Computed values

When Dion–Jacobson layered perovskite CsLaNb2O7 is calculated with r²SCAN+rVV10 (remark: doubtful: it includes the strain energy of another functional's geometry), the formation energy is -3.08 eV/atom.